Calculated properties

Formula  Space group  Functional  Result
TiFeCo2Ir2Ga2  P-4m2  DFT (r2SCAN)  unscreened free-electron (Drude) plasma energy 3.08 eV; minimum unscreened plasma energy over polarizations 1.74 eV; energy of the lowest plasmon mode 19.31 eV; percentage of solar radiation absorbed by an opaque slab 48 %; visible light transmittance of a 10 nm film 13 %; spectral extent of optical hyperbolicity 0.00 eV
CaLa5P6  C2/m  r2SCAN+rVV10  unscreened free-electron (Drude) plasma energy 2.40 eV; minimum unscreened plasma energy over polarizations 2.31 eV; energy of the lowest plasmon mode 10.54 eV; percentage of solar radiation absorbed by an opaque slab 69 %; visible light transmittance of a 10 nm film 54 %; spectral extent of optical hyperbolicity 0.00 eV
CaMg5Au2  Immm  DFT (r2SCAN)  unscreened free-electron (Drude) plasma energy 5.93 eV; minimum unscreened plasma energy over polarizations 5.78 eV; energy of the lowest plasmon mode 9.70 eV; quasi-static Q_LSPR (−ε_1/ε_2) at 633 nm 1.4; percentage of solar radiation absorbed by an opaque slab 21 %; visible light transmittance of a 10 nm film 33 %
Ni2PtTe6  C2/m  r2SCAN+rVV10  unscreened free-electron (Drude) plasma energy 4.11 eV; minimum unscreened plasma energy over polarizations 3.99 eV; energy of the lowest plasmon mode 18.54 eV; quasi-static Q_LSPR (−ε_1/ε_2) at 633 nm 0.44; percentage of solar radiation absorbed by an opaque slab 35 %; visible light transmittance of a 10 nm film 22 %